Simulation summary

| Crystal | Space group | System | Functional | Remark | Result |
|---|---|---|---|---|---|
| GdPdTl(10-10) slab | No. 189 | 6.7-Å-thick slab | HSE06 hybrid DFT | doubtful: it includes the strain energy of another functional's geometry | specific surface energy 1.20 J/m2 |
| MgV₂O₂F₈ | No. 12 | 2D form, 1 layer thick | rVV10 | - | electron affinity 6.60 eV |
| V₂Ni₃(100) slab | No. 63 | 6.3-Å-thick slab | HSE06 hybrid DFT | - | calculated VBM–CBM gap 0.00 eV |
| PdFeOTe(100) slab | No. 129 | 5.8-Å-thick slab | rMS-RPBEl | doubtful: it includes the strain energy of another functional's geometry | specific surface energy 0.49 J/m2 |
| Mn2Pt6Ni | Fmmm | - | DFT (PBEsol) | not the ground state | formation energy -0.24 eV/atom |
| Sr₂CaPd₄In₃ | No. 21 | - | TM | - | electronic DOS in a window of about ±0.4 eV centered on the Fermi energy 0.556 states/eV per atom |
| alpha-Np | - | - | DFT (PBEsol) | - | electronic DOS in a window of about ±0.2 eV centered on the Fermi energy 2.078 states/eV per atom |
| ordered PtS₀.₇₅Se₀.₇₅Te₀.₅ | No. 8 | - | rVV10 | - | electronic DOS in a window of about ±0.4 eV centered on the Fermi energy 0.358 states/eV per atom; arithmetic mean of the Voigt and Reuss shear moduli 29.87 GPa; aggregate Young's modulus Y (VRH) 75.22 GPa; ν (Hill average) 0.259 |
| NaCdAs | No. 216 | - | r²SCAN+SOC | - | calculated E_gap (HOMO-LUMO) 0.000 eV |
| Ti₄PdS₈ | No. 12 | S-site Br (Br_{S}) (site 1 of 3), on 1 of 16 sublattice sites | AM05 | - | electronic DOS in a window of about ±0.4 eV centered on the Fermi energy 0.445 states/eV per atom |
| ordered ZrTe₀.₂₅Se₀.₇₅ | No. 25 | - | HSE06 hybrid DFT | doubtful: the cell and its end members may not have kept one structure | ΔE_mix vs. Pnma ZrTe and Pnma ZrSe 39.18 meV atom⁻¹ |
| MgRh6SiAs3 | P-6m2 | - | SG4 | - | electronic DOS in a window of about ±0.4 eV centered on the Fermi energy 0.464 states/eV per atom |
| ZrNb2MoS8 | P3m1 | Ta substituting for Nb (site 1 of 2), 1 in 6 | rVV10 | - | electronic DOS in a window of about ±0.4 eV centered on the Fermi energy 0.427 states/eV per atom; DOS spin polarization near E_F -7.00 %; maximum site-projected spin moment 0.299 Bohr magnetons |
| Pb₄SnSe₅ | No. 71 | - | DFT (PBEsol) | - | formation energy -0.52 eV/atom |
| Sc2AuAl3 | R-3m | neutral Au-on-Sc antisite, 24-atom cell | HSE06 hybrid DFT | - | electronic DOS in a window of about ±0.4 eV centered on the Fermi energy 0.493 states/eV per atom |
| ordered BiSbSe₁.₅Te₁.₅ | - | neutral Bi-on-Te antisite (Bi_{Te}) (3-fold site) in a sheet, supercell size: 20 atoms, reference: pure elements | DFT (PBEsol) | - | defect formation enthalpy ΔH_f 1.12 eV |